[AM05] FeAlGe [I4mm] (remark: doubtful: it includes the strain energy of another functional's geometry): E_f = -0.24 eV/atom
[DFT (r2SCAN)] MoCo2Pt [I4/mmm], at 5 GPa: net spin moment = 0.00 μB/atom
[DFT (r2SCAN)] BaCuMnSe3 [P2_1/m] (remark: doubtful: it includes the strain energy of another functional's geometry): E_f = -1.11 eV/atom
[PET-OMat-S (machine-learned potential)] Ti2CoPt2CuAl2 [P-4m2], +1.5% shear strain between [001] and [100] (remark: not the ground state): energy difference ΔE with respect to the unstrained lattice = 0.814 meV/atom, τ = 1.228 GPa
[DFT (PBEsol)] PbCdSTe [R3m], +1.5% biaxial strain in the (0001) plane: V/N = 26.5 Å^3/atom
[vdW-DF-C09] TaW2C [Cmmm]: electronic density of states near the Fermi level (within about 0.2 eV) = 0.627 states/eV per atom, average Fermi velocity = 3.561 10⁵ m/s
[hybrid DFT (HSE06)] chalcopyrite ZnGeP2, +2% uniaxial strain along [110]: unit-cell parameter a = 5.526 angstrom, cell parameter along the c axis = 10.64 angstrom, density = 4.089 g/cm^3, mean nearest-neighbour distance = 2.343 angstrom, distance from zinc to the closest atom in its first coordination shell = 2.382 angstrom, longest Zn–X distance (X = first-shell neighbor) = 2.401 angstrom; vs measured: unstrained ZnGeP2 (chalcopyrite, I-42d): a = 5.463, c = 10.74 Å (298 K), density 4.17 g/cm³
[DFT (r2SCAN)] Y5AgSe8 [I-4]: median energy of optical transitions = 4.667 eV